Simulation summary

## CF3C(O)O* → CF3CO* + O* on Rh(100)
RPBE//rev-vdW-DF2 results
remark: not checked against measurements
reaction energy with each species adsorbed separately: 0.33 eV

## amorphous HfSiO4 network, reaction Si-O + CH3OH → Si-OCH3 + H-O of one molecule with one Si-O bond, at one 1.62 Å bond picked for a low transition state, with the attacked Si bonded to 4 O, and the leaving O to 1 Si and 2 Hf at angles of 93° and 171° to the bond
r²SCAN+rVV10 results
remark: this method missed its lab check on reaction energies; a learned potential made the glass; other bonds change too; the search is unsure in glasses with a metal; the attacked bond doesn't fully break
energy of the product minus that of the free molecule plus the empty glass: -0.17 eV

## splitting of HCOOH* into HCO* and OH* on the (321) face of molybdenum with preadsorbed bromine at 6.3 × 10¹⁴ cm⁻², 1.11 nm² cell
r²SCAN+rVV10//rev-vdW-DF2 results
remark: not checked against measurements
reaction energy with each species adsorbed separately: -1.63 eV

## the reaction SiHN(C(CH3)(NCH3))(CH3)* → SiN(C(CH3)(NCH3))(CH3)* + H* on Ni/Si-terminated NiSi(010) (axes b < a < c)
r²SCAN+rVV10//rev-vdW-DF2 results
remark: not checked against measurements
reaction energy with each species adsorbed separately: -0.26 eV

## clean Si(001)-(2×1) apart from the reaction site, reaction F* + H* → HF(g) (recombinative desorption) at facing atoms of two dimer rows (Si-F and Ge-H), 2.36 nm² cell
rev-vdW-DF2//r²SCAN+rVV10 results
remark: not checked against measurements; a bare dimer is flat rather than buckled in some state; a state with two lone dangling bonds may have a lower, spin-polarized form
ΔE_rxn (separated products): 1.95 eV

## elementary step HCHO* → CH2* + O* on Cl-covered Ru(0001) with 5.9 preadsorbed Cl atoms per nm², 1.02 nm² cell
RPBE//rev-vdW-DF2 results
remark: not checked against measurements
reaction energy with each species adsorbed separately: -0.82 eV

## Hf(CH3O)(CH3)* → Hf(CH3O)* + CH3* on Hf/N-terminated HfN(100)
rev-vdW-DF2 results
remark: this method puts whole depositions too far uphill
reaction energy with each species adsorbed separately: 1.03 eV

## elementary step CCHCHCHO* + O* → CCHCHCO* + OH* on Pt(111)
optB88-vdW//rev-vdW-DF2 results
remark: not checked against measurements
reaction energy with each species adsorbed separately: -0.54 eV

## SiH2OCH(CH3)2(ads) → SiHOCH(CH3)2(ads) + H(ads) on Ti5Si3(0001) with mixed Si/Ti termination
optB88-vdW//rev-vdW-DF2 results
remark: not checked against measurements; the program warned about an electronic state
reaction energy with each species adsorbed separately: -0.72 eV

## splitting of surface-bound CH3F into surface-bound CH3 and one fluorine adatom on the molybdenum/silicon-terminated (110) face of tetragonal MoSi2
r²SCAN+rVV10//rev-vdW-DF2 results
remark: not checked against measurements
reaction energy with each species adsorbed separately: -1.35 eV

## amorphous Zr2Al2O7 network, reaction Zr-O + H2 → Zr-H + H-O of one molecule with one Zr-O bond, at one 2.17 Å bond picked as typical, with the attacked Zr bonded to 7 O, and the leaving O to 1 Al and 2 Zr at angles of 97° and 107° to the bond
PBE0-D3(BJ) on r²SCAN+rVV10 geometries results
remark: the same calculation in r2SCAN+rVV10 missed its lab check on reaction energies; a learned potential made the glass; other bonds change too; the search is unsure in glasses with a metal; the attacked bond doesn't fully break
energy of the product minus that of the free molecule plus the empty glass: 1.65 eV

## decomposition of H2O2* to OOH* + H* over Ir(111) in the presence of coadsorbed cyclopentadienyl (Cp) at 1.9 nm⁻², 1.61 nm² cell
optB88-vdW//rev-vdW-DF2 results
remark: not checked against measurements; an adsorbed state may be short-lived; the layer has a lower arrangement that the search missed
reaction energy with each species adsorbed separately: -0.37 eV

## HCl* decomposition into Cl* and H* on the Si-terminated (110) surface of Mo3Si precovered with 8.9 C atoms per nm², 1.35 nm² cell
optB88-vdW//rev-vdW-DF2 results
remark: not checked against measurements; the surface itself rearranges; may include a further rebuilding of the surface
reaction energy with each species adsorbed separately: -1.78 eV

## amorphous Nb2O5 network, reaction Nb-O + H2 → Nb-H + H-O of one molecule with one Nb-O bond, mean over 3 typical bonds
r²SCAN on r²SCAN+rVV10 geometries results
remark: the same calculation in r2SCAN+rVV10 missed its lab check on reaction energies; a learned potential made the glass; the search is unsure in glasses with a metal; reducing the cations instead may be far more favourable; at some sites the attacked bond doesn't fully break
energy of the product minus that of the free molecule plus the empty glass: 1.23 eV

## hydroxylated monoclinic HfO2(-111) surface bearing 2.3 terminal OH and 2.3 bridging OH per nm², reaction O-H* + NbF5 → O-NbF4* + HF (first ligand exchange), 1.31 nm² cell
rev-vdW-DF2//r²SCAN+rVV10 results
remark: not checked against measurements
energy of the separated products relative to the separated reactants: -1.84 eV
ΔE (separated reactants → adsorbed products, before desorption): -2.02 eV
ΔE for desorption of the volatile product: 0.17 eV

## formation of Al(N(CH3)2)3Cl* and NiCl* from Al(N(CH3)2)3* and NiCl2* on the Al termination of NiAl(100)
rev-vdW-DF2 results
remark: this method puts whole depositions too far uphill
reaction energy with each species adsorbed separately: 0.05 eV